{"formula": "amorphous InGaZnO4 with 6.9 OH per nm²", "case": "band of the scissor of SiH2 bonded to two O (mixed with the Si-O stretch of O bonded to Ga and Si; one mode per cell) at the reacting site after the step O-SiH3* + H2O → O-SiH2(OH)* + H2 (earlier: SiH3(NiPr2) binds at O-H and loses NiPr2 as HNiPr2), 1.2 nm² cell", "xc": "r²SCAN+rVV10", "remark": "one small patch, and a learned potential made the glass; the product may have lower forms", "relative weight of the specified vibration in the band [%]": 57}
{"formula": "bare Ir(111)", "case": "band of the antisymmetric deformation of CH3 bonded to Pt (mixed with the antisymmetric deformation of CH3 bonded to C; antisymmetric deformation of CH3 bonded to Ir; 5 modes per cell) at the reacting site after the step Pt(MeCp)Me3 → Pt(MeCp)Me2* + Me*, 1.0 nm² cell", "xc": "r²SCAN+rVV10", "remark": "other bonds also changed, which the equation doesn't show; the product may have lower forms", "relative weight of the specified vibration in the band [%]": 70}